Calculated properties

r²SCAN+rVV10 predicts that KSr2ScCl8 (P2/m) has a hole mass (at 20° from [10−1]) of 2.6 m_e and a hole mass (at 17° from [101]) of 24 m_e.